crystal & symmetry & case & functional & mean ratio of phonon linewidth to phonon frequency at room temperature from the Boltzmann equation with MLIP force constants [%] \\
\hline
InAgK2As2 & Ibam & temperature: 300 & Boltzmann equation in PET-MAD, on a structure that the potential relaxed and DFT didn't & 9.80 \\